DFT results

thermal ALD cycle Ir(acac)(CO)2 / purge / B2H6 / purge for Ir on Ir(211), doses: 10 Pa for 2 s then 100 Pa for 10 s, with 5 s purges, acac: acetylacetonate by a mean-field microkinetic model on r2SCAN+rVV10//rev-vdW-DF2 (worse than guessing on published processes) (remark: this model missed its lab check; every site acts as a step edge in the model; the precursor already loosens a ligand as it lands; the model has no sink for the precursor's carbon, so any that stays limits growth; saturation is unsure, as dense layers rebuild the surface; no growth of Ir, with solid B6O favoured; that may be false, as this functional puts deposition too far uphill; not yet steady) => net Ir GPC at 100 °C 0.0091 atoms/nm²